At the r2SCAN on r2SCAN+rVV10 geometries level, a Cl atom (in Cl3W; bonded to W, and to Ti of the surface; one of 2 alike) of reacted WCl6 (split into Cl3W (on Si and Ti) and 3 × Cl (on Ti)) on pristine C54 TiSi₂(001) (areal coverage of 0.64 per square nanometer) (remark: the thin slab distorts; the surface is metastable, as it has a lower form; other products may be lower) shows a Bader effective charge of chlorine in the ground state of -0.60 e, a q_Bader(Cl) with the core hole (hole charge included) of -0.05 e and a gain in QTAIM electron population of the adsorbate due to the core hole (exaggerates the charge transfer) of 0.72.
According to r2SCAN on r2SCAN+rVV10 geometries, a Cl atom (in BCl2; bonded to B, and to Al of the surface) of the adsorbed product of the step BCl3 → BCl2* + Cl* on pristine (0001) facet of α-phase Al₂O₃ (areal coverage of 0.73 per square nanometer) (remark: the product may have lower forms) has a Bader effective charge of chlorine in the ground state of -0.71 e, a q_Bader(Cl) with the core hole (hole charge included) of 0.02 e and a gain in QTAIM electron population of the adsorbate due to the core hole (exaggerates the charge transfer) of 0.18.